K in Im-3m | AM05 | longitudinal sound velocity 2.42 km/s | transverse sound velocity v_t 1.21 km/s | T_Debye 89.4 K; vs measured: longitudinal speed of sound 2600 m/s (bcc, 293 K), transverse speed of sound 1230 m/s (at 12 MHz), Debye temperature 99 K (average value)
AuLaSb2 in P4/nmm | LAK | longitudinal sound velocity 3.28 km/s | transverse sound velocity v_t 1.70 km/s | T_Debye 185 K